Relaxed structures from a DFT study of these cases:
- an O vacancy with added H near the interface of amorphous La2O3 on amorphous HfO2
- an O vacancy near the interface of amorphous La2O3 on amorphous HfO2

They can include metastable forms and reference structures, such as a clean host or a free molecule. Learned potentials proposed many of the starting structures, and made any amorphous part.

A periodic cell (HHf40La36O134, charge +1), relaxed in r2SCAN:
211
Lattice="11 0 0 0 11 0 0 0 24.8596" pbc="T T T"
La 1.974 9.16 0.121
O 8.277 2.172 0.349
La 1.246 4.703 0.345
O 4.428 6.155 0.308
Hf 9.685 7.115 0.384
O 0.603 7.349 0.896
La 7.625 10.549 0.934
O 0.718 10.834 0.882
La 4.367 1.952 1.108
O 0.327 3.029 1.505
La 7.579 4.356 1.484
O 8.88 8.524 1.471
O 5.91 8.572 1.618
O 9.505 5.622 1.741
O 2.903 8.559 2.079
O 6.01 0.608 2.24
O 3.723 3.81 2.363
La 4.045 6.021 2.872
La 0.751 0.795 2.985
O 3.247 0.852 3.116
O 6.38 5.715 3.062
La 4.559 9.802 3.251
O 9.479 0.147 3.403
La 7.694 7.714 3.444
La 0.806 7.968 3.372
O 8.154 3.461 3.548
La 10.589 4.28 3.693
O 1.583 5.866 3.787
La 7.555 1.222 4.024
La 3.441 2.788 4.535
O 9.737 7.845 4.485
O 6.614 9.442 4.526
O 1.11 10.036 4.506
O 0.954 2.584 4.554
O 3.885 8.176 4.981
O 4.28 4.936 5.054
O 5.746 2.243 5.264
La 6.604 4.5 5.308
La 9.871 10.082 5.702
O 7.322 6.667 5.829
O 9.988 4.377 5.88
O 8.485 0.925 6.211
La 2.603 6.409 6.32
La 2.656 10.506 6.264
O 0.677 7.681 6.516
La 9.602 6.57 6.642
La 5.668 8.231 6.562
O 2.805 1.944 6.764
La 0.449 2.648 6.919
O 5.076 10.471 7.129
O 0.556 10.906 7.218
La 6.559 1.234 7.422
O 1.656 4.578 7.645
O 9.12 8.83 7.67
O 6.444 3.578 7.861
O 4.34 5.879 7.875
O 3.075 8.74 7.851
La 3.919 3.527 8.229
La 0.661 8.867 8.539
O 9.576 5.977 8.97
O 5.909 8.116 9.124
O 0.369 2.471 9.356
La 4.381 10.016 9.406
O 7.368 0.184 9.55
O 4.513 1.423 9.508
La 7.631 4.808 9.526
La 8.054 8.903 9.699
La 0.614 5.012 9.89
La 4.004 6.659 9.963
O 1.721 7.123 9.996
O 2.09 10.374 10.008
La 9.676 0.952 10.171
O 2.868 4.045 10.331
O 10.24 9.59 10.423
O 8.659 3.102 10.521
La 2.107 1.511 10.63
O 5.802 4.152 11.092
La 6.212 1.812 11.256
O 3.925 8.621 11.571
O 7.944 5.769 11.831
La 1.312 8.872 11.765
O 8.383 1.069 12.195
O 0.081 1.392 12.193
O 3.825 1.623 12.325
O 4.387 5.914 12.342
O 10.81 7.089 12.332
O 7.585 9.44 12.334
O 0.935 4.641 12.387
La 3.151 3.908 12.73
La 9.524 3.235 12.84
Hf 6.325 5.126 12.808
La 8.691 7.6 13.087
O 7.137 3.258 13.3
Hf 4.234 7.716 13.318
O 1.993 10.684 13.252
O 5.998 0.729 13.585
O 2.236 7.487 13.572
Hf 7.97 10.858 13.631
O 6.237 7.156 13.655
Hf 0.76 6.15 13.782
Hf 3.825 0.359 13.952
Hf 0.363 0.601 14.088
O 9.845 9.894 14.111
O 4.424 9.449 14.43
O 5.216 4.355 14.472
O 9.613 1.597 14.591
O 1.395 2.24 14.601
O 10.59 4.562 14.695
Hf 6.255 2.39 14.918
O 2.393 5.01 14.851
O 7.915 5.837 14.882
O 10.338 7.254 15.014
O 4.185 1.957 15.053
O 7.653 8.95 15.432
O 4.457 7.053 15.468
O 7.496 0.746 15.678
Hf 6.547 7.108 15.728
Hf 1.123 3.673 15.915
O 2.746 10.862 15.933
O 8.052 3.28 16.013
Hf 4.106 4.882 16.095
Hf 9.462 5.512 16.143
Hf 9.742 8.953 16.053
O 10.985 0.002 16.18
Hf 3.965 9.098 16.416
O 5.147 0.011 16.533
Hf 9.29 1.436 16.669
O 5.443 3 16.841
O 2.898 3.42 16.854
O 0.448 5.668 16.872
O 8.765 7.243 17.077
Hf 6.846 10.218 17.05
Hf 3.775 1.515 17.153
O 10.699 2.897 17.155
O 5.938 5.562 17.189
O 2.243 8.368 17.183
O 5.764 8.414 17.236
O 8.834 10.446 17.453
O 3.354 6.032 17.625
Hf 1.463 10.341 17.551
Hf 7.127 3.686 17.717
O 10.866 8.938 17.738
O 8.77 4.91 18.007
O 1.872 1.361 18.052
O 7.897 1.899 18.285
Hf 1.451 6.615 18.291
O 3.503 10.286 18.297
O 1.438 4.52 19.006
Hf 4.83 6.254 18.955
O 6.285 10.292 19.005
O 10.155 1.03 19.103
O 4.653 1.691 19.131
Hf 0.615 2.642 19.147
Hf 8.932 6.537 19.176
O 8.485 8.504 19.261
Hf 9.892 9.987 19.337
O 10.876 6.957 19.648
O 0.964 10.271 19.58
O 6.872 6.451 19.663
O 7.048 3.653 19.845
O 4.462 4.553 19.829
Hf 4.508 10.787 19.943
O 2.741 6.644 20.078
O 4.804 7.928 20.102
H 7.075 4.576 20.15
Hf 6.696 8.601 20.182
O 9.983 3.294 20.312
Hf 8.541 1.816 20.362
O 1.759 2.612 20.826
Hf 5.205 2.826 20.792
Hf 2.438 4.688 20.826
O 8.557 10.773 20.816
O 3.209 9.666 21.213
O 9.071 5.848 21.294
O 10.366 9.098 21.268
O 5.796 9.967 21.422
O 6.764 1.76 21.512
O 0.657 5.216 21.505
Hf 1.26 9.933 21.491
O 4.165 1.072 21.65
O 7.585 7.94 21.83
Hf 3.637 7.636 21.872
O 3.745 3.506 22.033
Hf 10.83 7.024 21.961
Hf 10.135 4.045 22.289
O 6.15 4.263 22.271
O 9.121 2.19 22.415
O 1.562 8.106 22.439
O 3.008 5.839 22.588
Hf 7.389 5.968 22.568
Hf 8.594 9.563 22.561
O 1.091 0.449 22.673
O 5.405 6.688 22.718
Hf 2.486 2.016 22.823
Hf 4.993 10.68 23.131
O 0.675 3.13 23.36
O 8.422 4.391 23.443
O 9.714 8.073 23.4
Hf 7.278 2.567 23.474
Hf 4.535 4.775 23.623
O 10.632 5.743 23.673
O 4.118 8.798 23.678
O 6.702 9.423 23.864
O 9.095 10.735 23.985
O 3.366 0.575 24.116
O 6.078 0.991 24.122
O 3.093 3.391 24.371
O 7.434 6.623 24.508
La 10.492 1.446 24.586
O 5.876 3.629 24.743
Hf 5.692 7.746 24.697

A periodic cell (HHf40La36O134, charge +1), relaxed in r2SCAN:
211
Lattice="11 0 0 0 11 0 0 0 24.8596" pbc="T T T"
La 1.986 9.149 0.116
O 4.44 6.187 0.297
O 8.302 2.212 0.356
La 1.248 4.693 0.374
Hf 9.69 7.104 0.39
O 0.608 7.344 0.907
O 0.729 10.819 0.875
La 7.633 10.565 0.96
La 4.365 1.976 1.118
O 0.335 3.012 1.517
La 7.571 4.372 1.496
O 8.872 8.515 1.464
O 5.92 8.604 1.591
O 9.515 5.607 1.739
O 2.911 8.552 2.081
O 6.014 0.629 2.263
O 3.678 3.84 2.349
La 4.035 6.043 2.86
La 0.746 0.795 2.973
O 3.244 0.863 3.114
O 6.369 5.733 3.061
La 4.56 9.814 3.243
O 9.456 0.155 3.361
La 7.687 7.728 3.443
La 0.81 7.971 3.379
O 8.142 3.485 3.561
La 10.585 4.28 3.703
O 1.571 5.864 3.796
La 7.555 1.245 4.03
La 3.43 2.799 4.532
O 9.73 7.857 4.475
O 6.603 9.447 4.527
O 1.098 10.046 4.499
O 0.948 2.579 4.55
O 4.273 4.952 5.042
O 3.868 8.193 4.979
O 5.737 2.267 5.268
La 6.587 4.516 5.314
La 9.867 10.088 5.699
O 7.319 6.675 5.826
O 9.992 4.378 5.89
O 8.492 0.938 6.209
La 2.599 6.402 6.322
La 2.647 10.486 6.259
O 0.68 7.694 6.49
La 9.604 6.579 6.626
La 5.658 8.231 6.558
O 2.809 1.937 6.745
La 0.458 2.63 6.914
O 5.061 10.465 7.13
O 0.556 10.888 7.213
La 6.553 1.232 7.416
O 1.654 4.569 7.646
O 9.114 8.846 7.654
O 6.455 3.554 7.91
O 4.34 5.855 7.872
O 3.074 8.703 7.853
La 3.902 3.513 8.241
La 0.651 8.843 8.54
O 9.594 6.046 8.954
O 5.913 8.12 9.11
O 0.449 2.417 9.33
La 4.37 9.986 9.397
O 7.389 0.23 9.528
O 4.481 1.401 9.526
La 7.673 4.833 9.532
La 8.056 8.919 9.685
La 0.574 4.971 9.894
La 3.981 6.636 9.958
O 1.699 7.1 10.007
O 2.088 10.34 10.005
La 9.691 0.977 10.154
O 2.874 4.065 10.348
O 10.239 9.607 10.412
O 8.964 3.29 10.515
La 2.123 1.471 10.658
O 5.848 4.135 11.094
La 6.151 1.808 11.262
O 3.914 8.6 11.564
O 7.878 5.894 11.762
La 1.308 8.856 11.763
O 8.361 1.151 12.128
O 0.091 1.366 12.194
O 3.846 1.646 12.339
O 4.401 5.907 12.339
O 10.796 7.086 12.344
O 7.616 9.517 12.317
O 0.917 4.636 12.404
La 3.14 3.924 12.74
La 9.579 3.253 12.831
Hf 6.346 5.154 12.803
La 8.677 7.655 13.075
O 2.026 10.712 13.221
O 7.168 3.301 13.308
Hf 4.229 7.711 13.317
O 6.016 0.766 13.585
O 2.228 7.475 13.577
Hf 8.017 10.947 13.603
O 6.229 7.192 13.661
Hf 0.739 6.154 13.801
Hf 3.855 0.378 13.97
Hf 0.395 0.586 14.087
O 9.858 9.883 14.11
O 4.414 9.45 14.414
O 9.574 1.535 14.522
O 5.227 4.38 14.475
O 1.342 2.257 14.63
O 10.589 4.549 14.719
O 7.892 5.835 14.834
Hf 6.268 2.448 14.919
O 2.387 5.009 14.875
O 4.179 2.002 15.048
O 10.314 7.236 15.011
O 7.645 8.961 15.436
O 4.457 7.058 15.476
O 7.487 0.766 15.658
Hf 6.55 7.12 15.735
O 2.716 10.879 15.901
O 8.071 3.318 16.024
Hf 1.116 3.689 15.96
Hf 9.711 8.916 16.047
Hf 4.118 4.876 16.099
Hf 9.389 5.447 16.131
O 10.965 0.023 16.184
Hf 3.959 9.107 16.395
O 5.123 0.028 16.471
Hf 9.29 1.427 16.605
O 5.459 3.011 16.851
O 2.903 3.422 16.87
O 0.399 5.666 16.888
Hf 6.832 10.26 17.018
Hf 3.755 1.526 17.149
O 8.715 7.193 17.05
O 10.685 2.861 17.177
O 5.941 5.586 17.221
O 2.233 8.371 17.161
O 5.758 8.451 17.226
Hf 1.442 10.34 17.532
O 8.828 10.443 17.461
O 3.343 6.029 17.614
O 10.838 8.915 17.721
Hf 7.136 3.63 17.808
O 8.77 4.879 18.036
O 1.837 1.359 18.059
O 7.972 1.835 18.214
Hf 1.453 6.623 18.255
O 3.49 10.314 18.25
Hf 4.812 6.254 18.945
O 1.431 4.516 19.002
O 6.223 10.404 18.961
O 4.59 1.733 19.132
Hf 0.573 2.635 19.18
Hf 9.01 6.489 19.201
O 8.439 8.41 19.23
O 10.14 0.991 19.331
Hf 9.866 9.953 19.341
O 0.946 10.223 19.541
O 10.916 6.96 19.639
O 4.468 4.552 19.803
O 7.041 3.468 19.852
O 6.924 6.061 19.851
Hf 4.434 10.848 19.928
H 6.979 5.06 19.959
O 2.818 6.674 20.038
O 5.017 7.871 20.138
Hf 6.756 8.863 20.229
O 9.923 3.342 20.293
Hf 8.461 1.846 20.369
O 1.722 2.633 20.843
Hf 5.254 2.85 20.798
Hf 2.458 4.697 20.803
O 8.367 10.607 20.77
O 3.18 9.608 21.08
O 9.137 5.906 21.309
O 10.361 9.107 21.267
O 5.704 10.062 21.417
O 0.684 5.219 21.509
Hf 1.26 9.929 21.465
O 6.722 1.698 21.62
O 4.102 1.08 21.661
Hf 3.688 7.656 21.847
O 7.574 7.961 21.81
O 3.739 3.526 22.016
Hf 10.871 7.019 22
Hf 10.145 4.038 22.27
O 6.133 4.258 22.284
O 9.12 2.174 22.391
O 1.589 8.127 22.439
Hf 7.381 5.967 22.496
O 3.032 5.871 22.551
Hf 8.616 9.54 22.609
O 1.121 0.439 22.662
O 5.415 6.699 22.72
Hf 2.483 2.038 22.816
Hf 5 10.753 23.163
O 0.666 3.133 23.37
O 8.425 4.398 23.381
O 9.766 8.092 23.426
Hf 7.281 2.581 23.497
Hf 4.533 4.794 23.619
O 4.142 8.842 23.643
O 10.65 5.744 23.682
O 6.73 9.452 23.841
O 9.089 10.766 23.998
O 3.371 0.609 24.14
O 6.08 1.013 24.211
O 3.095 3.417 24.364
O 7.455 6.634 24.456
La 10.506 1.445 24.587
Hf 5.722 7.763 24.667
O 5.879 3.653 24.754

A periodic cell (HHf40La36O134, charge +1), relaxed in r2SCAN:
211
Lattice="11 0 0 0 11 0 0 0 24.8596" pbc="T T T"
La 1.958 9.082 0.11
La 1.207 4.715 0.308
O 4.495 6.144 0.277
Hf 9.651 7.091 0.36
O 8.355 2.215 0.458
O 0.591 7.26 0.886
O 0.699 10.752 0.876
La 7.647 10.524 1.002
La 4.382 1.936 1.093
O 0.394 3.008 1.491
La 7.478 4.408 1.508
O 8.878 8.492 1.484
O 5.92 8.586 1.597
O 9.46 5.568 1.696
O 2.899 8.497 2.074
O 6.017 0.602 2.287
O 3.881 3.8 2.359
La 4.027 6.037 2.864
La 0.749 0.763 2.972
O 3.236 0.843 3.075
O 6.355 5.763 3.092
La 4.553 9.79 3.236
O 9.45 0.139 3.371
La 0.797 7.94 3.371
La 7.683 7.726 3.466
O 8.108 3.504 3.557
La 10.571 4.251 3.664
O 1.573 5.825 3.739
La 7.555 1.259 4.028
O 0.949 2.558 4.527
La 3.445 2.776 4.512
O 9.734 7.837 4.48
O 6.589 9.437 4.538
O 1.106 10.02 4.487
O 3.87 8.167 4.971
O 4.25 4.938 5.053
O 5.735 2.257 5.281
La 6.566 4.516 5.333
La 9.866 10.078 5.702
O 7.321 6.667 5.843
O 10.017 4.37 5.862
O 8.492 0.93 6.206
La 2.605 6.389 6.331
La 2.648 10.47 6.26
O 0.683 7.676 6.49
La 9.611 6.558 6.626
La 5.655 8.225 6.566
O 2.813 1.925 6.731
La 0.469 2.625 6.899
O 5.06 10.459 7.138
O 0.56 10.873 7.202
La 6.557 1.224 7.42
O 1.66 4.556 7.646
O 9.123 8.836 7.658
O 3.077 8.691 7.849
O 6.46 3.55 7.909
O 4.346 5.844 7.874
La 3.902 3.5 8.239
La 0.649 8.831 8.543
O 9.603 6.026 8.95
O 5.914 8.116 9.114
O 0.461 2.404 9.322
La 4.369 9.981 9.402
O 7.395 0.224 9.531
O 4.481 1.395 9.535
La 7.679 4.827 9.539
La 8.058 8.921 9.688
La 0.577 4.958 9.898
La 3.984 6.627 9.963
O 1.702 7.092 10.004
O 2.088 10.337 10.004
La 9.698 0.976 10.162
O 2.88 4.061 10.348
O 10.24 9.598 10.415
O 8.984 3.292 10.514
La 2.126 1.469 10.666
O 5.859 4.126 11.105
La 6.152 1.803 11.278
O 3.914 8.593 11.563
O 7.889 5.885 11.767
La 1.319 8.855 11.768
O 8.362 1.152 12.131
O 0.093 1.365 12.192
O 4.411 5.904 12.341
O 7.619 9.52 12.335
O 3.848 1.653 12.354
O 0.922 4.641 12.409
O 10.806 7.091 12.35
La 3.144 3.931 12.746
La 9.584 3.257 12.833
Hf 6.357 5.147 12.814
La 8.687 7.656 13.075
O 2.027 10.709 13.234
O 7.18 3.3 13.326
Hf 4.237 7.708 13.321
O 6.024 0.774 13.595
O 2.236 7.474 13.582
Hf 8.016 10.958 13.617
O 6.239 7.184 13.657
Hf 0.742 6.158 13.812
Hf 3.862 0.383 13.979
Hf 0.398 0.592 14.097
O 9.844 9.881 14.138
O 4.427 9.455 14.406
O 9.573 1.539 14.522
O 5.228 4.373 14.484
O 1.363 2.261 14.614
O 10.594 4.546 14.72
O 7.909 5.83 14.827
O 2.398 5.011 14.884
Hf 6.291 2.457 14.952
O 10.319 7.234 15.013
O 4.21 1.977 15.091
O 4.463 7.073 15.475
O 7.62 8.948 15.478
O 7.486 0.763 15.682
Hf 6.567 7.103 15.724
O 2.743 10.87 15.911
Hf 1.133 3.69 15.95
O 8.066 3.332 16.052
Hf 4.128 4.86 16.123
Hf 9.391 5.416 16.15
Hf 9.719 8.907 16.056
O 0.005 0.052 16.182
Hf 3.968 9.106 16.389
O 5.15 10.982 16.512
Hf 9.299 1.44 16.615
O 5.458 3.022 16.89
O 2.908 3.408 16.883
O 0.4 5.667 16.892
O 8.711 7.184 17.041
Hf 6.861 10.232 17.062
Hf 3.78 1.505 17.179
O 10.693 2.898 17.168
O 5.962 5.589 17.173
O 2.265 8.364 17.185
O 5.722 8.368 17.312
O 8.864 10.461 17.43
Hf 1.461 10.347 17.538
O 3.357 6.007 17.643
O 10.871 8.925 17.709
Hf 7.131 3.639 17.874
O 1.854 1.364 18.062
O 8.746 4.889 18.062
O 7.992 1.832 18.206
Hf 1.425 6.634 18.284
O 3.498 10.321 18.266
Hf 4.9 6.534 18.795
O 1.455 4.545 19.013
O 6.284 10.359 19
O 4.621 1.687 19.16
Hf 0.584 2.643 19.163
Hf 8.899 6.54 19.18
O 8.488 8.527 19.182
O 10.176 1.03 19.256
Hf 9.888 9.996 19.334
O 10.864 6.977 19.64
O 0.973 10.229 19.559
O 6.848 6.59 19.663
O 7.033 3.347 19.869
O 4.66 4.797 19.908
O 4.804 8.138 20.011
Hf 4.481 10.748 19.951
O 2.761 6.714 20.068
Hf 6.762 8.707 20.204
O 9.937 3.343 20.285
Hf 8.487 1.842 20.367
H 5.251 4.986 20.71
O 1.707 2.649 20.838
Hf 5.304 2.733 20.828
Hf 2.417 4.743 20.819
O 8.453 10.706 20.786
O 3.175 9.691 21.217
O 9.085 5.883 21.261
O 10.349 9.126 21.26
O 0.673 5.257 21.537
Hf 1.234 9.951 21.49
O 5.773 9.989 21.457
O 4.161 1.057 21.662
O 6.745 1.683 21.716
Hf 3.647 7.695 21.823
O 7.681 7.974 21.815
O 3.738 3.516 21.941
Hf 10.797 7.057 21.96
O 6 4.473 22.059
Hf 10.107 4.038 22.246
O 9.189 2.154 22.403
O 1.556 8.117 22.425
Hf 7.364 5.979 22.455
O 3.045 5.88 22.557
Hf 8.605 9.605 22.595
O 1.09 0.474 22.669
O 5.417 6.841 22.652
Hf 2.493 2.051 22.79
Hf 5.006 10.714 23.169
O 8.319 4.334 23.275
O 0.666 3.163 23.362
O 9.819 8.206 23.465
Hf 7.389 2.441 23.599
Hf 4.525 4.793 23.58
O 10.516 5.754 23.642
O 4.12 8.855 23.702
O 6.75 9.419 23.859
O 8.969 10.905 23.97
O 3.363 0.631 24.109
O 6.087 0.939 24.284
O 3.112 3.436 24.328
O 7.46 6.615 24.429
La 10.569 1.421 24.584
O 5.931 3.609 24.586
Hf 5.725 7.768 24.653

A periodic cell (HHf40La36O134, charge +1), relaxed in r2SCAN:
211
Lattice="11 0 0 0 11 0 0 0 24.8596" pbc="T T T"
La 1.988 9.164 0.119
O 8.297 2.177 0.346
La 1.262 4.714 0.338
O 4.452 6.162 0.317
Hf 9.691 7.121 0.385
O 0.614 7.35 0.893
La 7.647 10.562 0.936
O 0.728 10.838 0.882
La 4.379 1.96 1.107
O 0.335 3.041 1.504
La 7.591 4.356 1.484
O 8.902 8.536 1.479
O 5.927 8.577 1.624
O 9.505 5.641 1.759
O 2.912 8.557 2.075
O 6.018 0.612 2.24
O 3.731 3.812 2.37
La 4.054 6.028 2.876
La 0.75 0.795 2.983
O 3.249 0.852 3.132
O 6.386 5.716 3.067
La 4.567 9.802 3.244
O 9.474 0.151 3.408
La 7.702 7.713 3.441
La 0.8 7.964 3.355
O 8.147 3.452 3.547
La 10.588 4.284 3.689
O 1.583 5.868 3.791
La 7.543 1.217 4.04
La 3.433 2.795 4.534
O 9.741 7.838 4.494
O 6.62 9.446 4.525
O 1.106 10.026 4.497
O 0.946 2.585 4.554
O 3.892 8.168 4.968
O 4.28 4.935 5.06
O 5.739 2.242 5.29
La 6.609 4.501 5.305
La 9.869 10.077 5.688
O 7.318 6.671 5.827
O 9.963 4.374 5.875
O 8.486 0.924 6.228
La 2.667 10.526 6.245
La 2.591 6.413 6.32
O 0.662 7.659 6.54
La 5.662 8.234 6.551
La 9.587 6.561 6.658
O 2.785 1.945 6.773
La 0.411 2.644 6.915
O 5.098 10.479 7.136
O 0.563 10.912 7.195
La 6.57 1.238 7.449
O 1.629 4.571 7.634
O 9.134 8.826 7.661
O 3.068 8.774 7.825
O 6.446 3.592 7.864
O 4.325 5.879 7.868
La 3.912 3.529 8.197
La 0.658 8.901 8.519
O 9.506 5.939 9.004
O 5.898 8.095 9.117
O 0.263 2.485 9.355
La 4.381 10.024 9.407
O 4.514 1.437 9.498
O 7.331 0.152 9.61
La 7.584 4.76 9.56
La 8.043 8.873 9.683
La 0.612 5.026 9.883
O 1.729 7.108 9.949
La 4.019 6.653 9.964
O 2.087 10.386 9.998
La 9.623 0.922 10.247
O 2.843 4.03 10.291
O 10.23 9.576 10.43
La 2.065 1.536 10.562
O 8.448 2.956 10.573
O 5.752 4.142 11.14
La 6.184 1.79 11.29
O 3.913 8.609 11.544
La 1.332 8.814 11.724
O 8.032 5.555 11.966
O 0.019 1.438 12.162
O 7.504 9.276 12.22
O 3.747 1.604 12.287
O 4.387 5.936 12.342
O 10.824 7.041 12.306
O 8.404 0.999 12.437
O 0.941 4.612 12.381
La 3.171 3.907 12.681
La 9.398 3.289 12.868
Hf 6.286 5.1 12.874
La 8.712 7.498 13.078
O 7.053 3.193 13.341
Hf 4.25 7.75 13.323
O 1.866 10.562 13.262
O 5.902 0.675 13.597
O 2.264 7.441 13.554
Hf 7.726 10.635 13.614
O 6.244 7.131 13.652
Hf 0.785 6.128 13.781
Hf 0.239 0.538 13.969
Hf 3.613 0.45 13.972
O 9.745 9.977 14.086
O 1.734 1.961 14.403
O 4.334 9.53 14.389
O 5.192 4.397 14.517
O 10.581 4.616 14.679
O 2.316 4.875 14.826
O 10.152 2.034 14.857
O 7.926 5.826 14.909
Hf 6.255 2.288 14.968
O 10.349 7.316 14.979
O 4.22 1.995 15.077
O 7.629 8.964 15.373
O 4.451 7.14 15.464
O 7.671 0.725 15.572
Hf 1.004 3.348 15.611
Hf 6.53 7.081 15.743
O 8.006 3.21 16.033
Hf 9.756 9.001 16.042
O 2.786 10.886 15.983
Hf 3.995 4.76 16.117
O 0.008 10.913 16.136
Hf 9.52 5.59 16.173
Hf 3.992 9.119 16.389
O 5.249 0.115 16.525
Hf 9.341 1.478 16.762
O 2.724 3.31 16.786
O 5.367 3.052 16.897
O 0.404 5.806 16.909
O 8.746 7.298 17.069
Hf 6.877 10.225 17.055
Hf 3.77 1.51 17.184
O 10.766 2.957 17.202
O 5.922 5.574 17.189
O 2.295 8.381 17.192
O 5.795 8.447 17.224
O 8.852 10.439 17.458
O 3.349 5.992 17.607
Hf 1.479 10.322 17.556
Hf 7.103 3.73 17.704
O 10.884 8.922 17.742
O 8.759 4.937 17.986
O 1.881 1.313 18.108
O 7.878 1.913 18.285
Hf 1.458 6.633 18.301
O 3.561 10.301 18.286
Hf 4.827 6.265 18.941
O 10.162 1.048 18.984
O 1.471 4.571 19.034
O 6.323 10.295 19.01
O 4.663 1.696 19.149
Hf 0.676 2.692 19.112
Hf 8.952 6.551 19.182
O 8.514 8.512 19.285
Hf 9.914 9.996 19.332
O 0.973 10.266 19.587
O 6.885 6.465 19.652
O 10.888 6.978 19.686
O 7.068 3.672 19.835
O 4.487 4.565 19.829
Hf 4.54 10.791 19.947
H 7.086 4.596 20.14
O 2.788 6.66 20.092
O 4.823 7.949 20.089
Hf 6.713 8.599 20.184
Hf 8.563 1.835 20.345
O 10.031 3.279 20.304
O 1.804 2.641 20.827
Hf 5.228 2.838 20.792
Hf 2.465 4.708 20.846
O 8.617 10.815 20.811
O 3.234 9.68 21.22
O 9.083 5.842 21.289
O 10.382 9.117 21.284
O 5.834 9.976 21.43
O 6.795 1.775 21.499
O 0.679 5.233 21.52
Hf 1.281 9.943 21.497
O 4.195 1.081 21.66
O 7.609 7.945 21.834
Hf 3.66 7.645 21.87
O 3.781 3.522 22.045
Hf 10.845 7.039 21.964
Hf 10.157 4.055 22.286
O 6.18 4.272 22.278
O 9.139 2.208 22.411
O 1.581 8.115 22.44
O 3.028 5.855 22.608
Hf 7.413 5.975 22.575
Hf 8.614 9.578 22.555
O 1.113 0.465 22.67
O 5.427 6.697 22.719
Hf 2.512 2.03 22.817
Hf 5.012 10.687 23.136
O 0.696 3.142 23.358
O 9.723 8.085 23.406
Hf 7.301 2.576 23.469
O 8.445 4.399 23.454
Hf 4.559 4.785 23.63
O 10.64 5.753 23.678
O 4.137 8.806 23.685
O 6.721 9.431 23.873
O 9.113 10.746 23.981
O 3.385 0.583 24.121
O 6.099 1.001 24.118
O 3.111 3.401 24.374
O 7.454 6.63 24.517
La 10.513 1.458 24.579
O 5.893 3.633 24.748
Hf 5.71 7.756 24.701
